[WC] H2InPO5 (space group No. 2), (100) facet, 10.4 Å film: electron affinity (EA) = 4.97 eV
[DFT (PBEsol)] B2 potassium fluoride, (110) facet, 9.0 Å film: electron affinity (EA) = 0.70 eV
[HSE06 hybrid DFT] BaCuCrTe3 (space group No. 11), (010) facet, 6.3 Å film (remark: doubtful: the k-points may have missed a band edge, or a crossing of bands): electron affinity (EA) = 3.81 eV
[r2SCAN meta-GGA] sodium diselenide (space group No. 194), (11-20) facet, 7.0 Å film: electron affinity (EA) = 3.40 eV
[r2SCAN+D3(BJ)+SOC] Hf2PtSe3Te3 (space group Cm), sheet, 2 layers (remark: doubtful: the cells may differ in a second way, such as a distortion that only some of them made, so their differences needn't come from the stated change): electron affinity (EA) = 4.39 eV
[HSE06 hybrid DFT] MgLaNO (space group No. 29), (100) facet, 11.4 Å film: electron affinity (EA) = 1.49 eV
[DFT-LDA] corundum-type indium sulfide, (11-20) facet, 6.6 Å film: electron affinity (EA) = 5.49 eV
[HSE03] NaMoF6 (space group No. 225), (001) facet, 8.4 Å film (remark: doubtful: this k-mesh is coarse for a metal): electron affinity (EA) = 5.24 eV
[MGGAC] LaH2I (space group No. 166), 2D form, 1 layer: electron affinity (EA) = 3.86 eV
[rev-vdW-DF2] ZrPtSe2Te2 (space group No. 8), 2D form, 1 layer (remark: doubtful): electron affinity (EA) = 4.86 eV
[HISS] cadmium selenide (space group No. 59), (100) facet, 6.5 Å film: electron affinity (EA) = 3.94 eV [lab value: CdSe (P63mc): electron affinity 4.95 eV (approximate value)]
[TM] Sn2TeS6 (space group No. 162), 2D form, 1 layer: electron affinity (EA) = 4.82 eV
[rVV10] KZnP (space group P63/mmc), (11-20) surface, 8.1 Å film: electron affinity (EA) = 2.78 eV
[HSE06 hybrid DFT] Na2LiPSe4 (space group No. 82), (100) facet, 7.1 Å film: electron affinity (EA) = 3.41 eV
[HSE06+D3(BJ)] VSnS4 (space group No. 31), 2D form, 1 layer (remark: doubtful): electron affinity (EA) = 6.37 eV
[r2SCAN+rVV10] MnSn4Te5 (space group No. 79), (110) facet, 20.7 Å film (remark: not the ground state): electron affinity (EA) = 4.02 eV
[r2SCAN meta-GGA] CaAg2SiSe4 (space group No. 23), (100) facet, 14.1 Å film: electron affinity (EA) = 4.50 eV
[HSE06 hybrid DFT] Sn5SSe4 (space group No. 12), (100) facet, 12.1 Å film: electron affinity (EA) = 3.89 eV
[HSE12] cadmium oxide (space group No. 194), (0001) facet, 7.1 Å film (remark: doubtful: this k-mesh is coarse for a metal): electron affinity (EA) = 4.07 eV
[WC] Sr2CaIn2As4 (space group No. 12), (010) facet, 8.5 Å film: electron affinity (EA) = 3.32 eV
[rVV10] YFBr2 (space group No. 71), 2D form, 3 layers: electron affinity (EA) = 4.04 eV
[HSE06 hybrid DFT] Ag2ClBr (space group No. 42), (110) facet, 8.1 Å film: electron affinity (EA) = 3.31 eV
[HSE06 hybrid DFT] AlGeTe3, 2D form: electron affinity (EA) = 3.80 eV
[HSEsol] M-YTaO4 (space group C2/c), (110) surface, 9.5 Å film: electron affinity (EA) = 0.98 eV